| crystal | space group | case | method | result | experimental value |
|---|---|---|---|---|---|
| AgInTe2 | P-4m2 | - | r²SCAN | density 5.830 g/cm³; mean distance to the nearest neighbour 2.794 Å; lattice constant a 4.548 Å; lattice constant c 6.581 Å; shortest distance from Ag to another atom 2.781 Å | AgInTe2 (chalcopyrite, I-42d): density 6.12 g/cm³ (X-ray) |
| divanadium pentasulfide | No. 65 | - | GGA-PBE | density 2.832 g/cm³; mean distance to the nearest neighbour 2.269 Å; lattice constant a 4.618 Å; lattice constant b 14.75 Å; lattice constant c 4.513 Å; shortest distance from V to another atom 2.210 Å | V2S5 (phase not stated): density 3 g/cm³ (specific gravity) |
| TiVO4 | No. 31 | - | GGA-PBE | density 3.935 g/cm³; mean distance to the nearest neighbour 1.875 Å; lattice constant a 3.841 Å; lattice constant b 3.709 Å; lattice constant c 9.642 Å; shortest distance from V to another atom 1.778 Å | - |
| Sc5YN6 | C2/m | - | GGA-PBEsol | density 4.707 g/cm³; mean distance to the nearest neighbour 2.212 Å; lattice constant a 13.99 Å; lattice constant b 3.208 Å; lattice constant c 6.424 Å; β of the conventional cell 103.3 ° | - |
| ordered Si0.125Ge0.875 | No. 215 | (110) plane strained biaxially by -1% | GGA-PBEsol | density 5.009 g/cm³; mean distance to the nearest neighbour 2.419 Å; shortest distance from Si to its first shell of neighbours 2.402 Å; longest distance from Si to its first shell of neighbours 2.413 Å; strain normal to the (110) plane 0.508 % | - |
| ordered Ge0.5Si0.5O2 | No. 5 | - | GGA-PBE | density 2.829 g/cm³; mean distance to the nearest neighbour 1.664 Å; lattice constant a 5.166 Å; lattice constant b 8.791 Å; lattice constant c 8.526 Å; β of the conventional cell 92.88 ° | - |
| Mg2WGeO6 | R3 | - | GGA-PBE | density 5.819 g/cm³; mean distance to the nearest neighbour 1.991 Å; lattice constant a 5.365 Å; lattice constant c 13.77 Å; mean distance from the W site to its 6 nearest neighbours 1.955 Å | - |
| MgCdSn2O4 | No. 99 | - | LDA | density 6.712 g/cm³; mean distance to the nearest neighbour 2.142 Å; lattice constant a 3.169 Å; lattice constant c 10.79 Å; mean distance from the Sn site to its 6 nearest neighbours 2.530 Å | - |